HfMoWC₂ [R3m], cell parameters taken from HfTiWC₂ | N12 | average DOS within approximately ±0.2 eV of the Fermi level 0.680 states/eV per atom
Mn₄Pt₃Ni [P4/mmm], cell parameters taken from Mn₄Co₃Ni | HISS | average DOS within approximately ±0.2 eV of the Fermi level 0.184 states/eV per atom | spin polarisation in the vicinity of the Fermi level 9.80 % | maximum site-projected spin moment 4.410 Bohr magnetons
SnMoS₄ [Cm] | SCAN+rVV10 | average DOS within approximately ±0.2 eV of the Fermi level 0.281 states/eV per atom
rock salt mercury(II) sulfide [Fm3̄m] | r2SCAN-L | average DOS within approximately ±0.2 eV of the Fermi level 0.471 states/eV per atom | Fermi velocity averaged over the Fermi surface 4.799 10⁵ m/s
Ca₂N₂Cl [C2/c] | HSE06 (remark: doubtful: a missing or small moment may come from starting with too little spin, or none) | average DOS within approximately ±0.2 eV of the Fermi level 0.126 states/eV per atom
Ti₃PtZn₂ [P3̄m1] | optB86b-vdW | average DOS within approximately ±0.2 eV of the Fermi level 1.150 states/eV per atom
PtCuZn₄ [C2/m] | r²SCAN | average DOS within approximately ±0.2 eV of the Fermi level 0.282 states/eV per atom | Drude ħω_p (rms average over x, y and z) 7.683 eV | direction-averaged ρλ 8.867 10⁻¹⁶ Ω m²
BaMgCu2Al2 [P-3m1] | r²SCAN | average DOS within approximately ±0.2 eV of the Fermi level 0.422 states/eV per atom
ZrPt₂Se₆ [P3̄m1], at p = 8 GPa | GFN1-xTB (tight binding) | average DOS within approximately ±0.2 eV of the Fermi level 0.741 states/eV per atom
Cr₂CSn [P6₃/mmc], cell parameters taken from V₂CSn | PBEsol | average DOS within approximately ±0.2 eV of the Fermi level 0.801 states/eV per atom | spin polarisation in the vicinity of the Fermi level 14.50 % | maximum site-projected spin moment 0.936 Bohr magnetons
MnFe₂In [Fm3̄m] | HSE06 | average DOS within approximately ±0.2 eV of the Fermi level 0.422 states/eV per atom | spin polarisation in the vicinity of the Fermi level -24.42 % | maximum site-projected spin moment 4.082 Bohr magnetons
YZn₅ [P6/mmm] | r2SCAN+SOC | average DOS within approximately ±0.2 eV of the Fermi level 0.288 states/eV per atom
Zr₂S₂SeTe [P3m1] | r2SCAN+rVV10 | average DOS within approximately ±0.2 eV of the Fermi level 0.174 states/eV per atom
LaAg2Al2 [I4/mmm], at 3 GPa | LAK | average DOS within approximately ±0.2 eV of the Fermi level 0.536 states/eV per atom
MnP-type palladium monosilicide, (100) in-plane biaxial strain of -3.6% | PBEsol | average DOS within approximately ±0.2 eV of the Fermi level 0.263 states/eV per atom | strain-induced change in total energy 28.50 meV per atom | average in-plane stress (tensile positive) -8.843 GPa
TaNbV₃ [Cm] | r²SCAN | average DOS within approximately ±0.2 eV of the Fermi level 1.470 states/eV per atom
AgCu₂Al₄ [I4/mmm], cell parameters taken from RhCu₂Al₄ | PBEsol | average DOS within approximately ±0.2 eV of the Fermi level 0.281 states/eV per atom
W₄Rh [I4/mmm] | BEEF-vdW | average DOS within approximately ±0.2 eV of the Fermi level 1.357 states/eV per atom
Ca₂InGaN₂ [P4mm], at p = 3 GPa | r2SCAN+SOC | average DOS within approximately ±0.2 eV of the Fermi level 0.129 states/eV per atom
Rh₂CuSi [P4/mmm] | HSE06 | average DOS within approximately ±0.2 eV of the Fermi level 0.281 states/eV per atom | Fermi velocity averaged over the Fermi surface 6.582 10⁵ m/s
ZrAl₂Ga [I4/mmm] | HSE06 | average DOS within approximately ±0.2 eV of the Fermi level 0.238 states/eV per atom | Fermi velocity averaged over the Fermi surface 8.648 10⁵ m/s
V₃Zn [P4/mmm], cell parameters taken from V₃Al | LDA | average DOS within approximately ±0.2 eV of the Fermi level 0.985 states/eV per atom | Fermi velocity averaged over the Fermi surface 2.562 10⁵ m/s
K3ZnF6 [P-1] | AM05 | average DOS within approximately ±0.2 eV of the Fermi level 1.009 states/eV per atom
Ti₄AlC₂S [P6̄m2] | HSE12s | average DOS within approximately ±0.2 eV of the Fermi level 0.192 states/eV per atom | Voigt–Reuss–Hill shear modulus 147.2 GPa | VRH-averaged elastic modulus E 344.9 GPa | elastic stiffness constant C11 377.6 GPa | elastic stiffness constant C12 77.65 GPa | elastic stiffness constant C13 80.15 GPa